First-principles data

GGA-PBE gives TaNbCN (space group Cm) (Cm order with 62% unlike pairs) a ρ_calc of 11.07 g cm⁻³, a mean NN distance of 2.232 Å, a lattice parameter a of 6.017 Å, a cell length b of 11.49 Å, a lattice parameter c of 6.008 Å and a β (conventional cell) of 120.0 deg.
LDA predicts that hexagonal NbWS2Se2 (space group P-6m2) (at a pressure of 1.5 GPa) has an electronic density of states near the Fermi level (within about 0.2 eV) of 0.484 states/eV per atom.
GGA-PBEsol predicts that monoclinic RuCo6Ni (space group Pm) (-2.25% strain along [001], no Poisson relaxation) has a net spin moment of 1.18 Bohr magnetons per atom.
vdW-DF-cx predicts that tetragonal Sn2InTaO6 (space group P4/mmm) has an average volume per atom of 13.7 Å³/atom.
SevenNet-0 (machine-learned potential) gives rhombohedral Cs2Al2SO3 (space group R-3m) a ΔHf of -2.24 eV atom⁻¹.
LDA predicts that Hg2O (space group Pn-3m) (remark: doubtful) has an electronic density of states near the Fermi level (within about 0.2 eV) of 0.241 states/eV per atom.
PET-MAD-S 1.6 (machine-learned potential) predicts that rhombohedral Ge9Si (space group R3m) (biaxially strained by +3% in the (10-10) plane, cell otherwise fixed) has a strain energy Es of 18.43 meV atom⁻¹ and a ⟨σ∥⟩ (tension positive) of 4.050 GPa.
GGA-PBEsol gives trigonal CuInO2 (copper indium oxide) (space group P3m1) (ε_[0001] = +1%, uniaxial) an average strain perpendicular to the loading direction of -0.269 %.
LAK gives monoclinic LaAs3O8 (space group Cm) an average electron effective mass of 1.36 m₀.
GGA-PBE predicts that SnGe3HfSiN8 (space group Pm) (+1.5% uniaxial strain along [100]) has an average electron effective mass of 0.27 m₀.
GGA-PBEsol predicts that monoclinic Ga4SiO8 (space group C2/m) (at a pressure of 1.5 GPa) has an average electron effective mass of 0.30 m₀.
r²SCAN predicts that hexagonal tripotassium bismuthide (space group P63/mmc) (at the lattice parameters of K3Sb) has a mean NN distance of 3.548 Å and a Bi-site bond length averaged over the 11 nearest neighbours of 3.759 Å.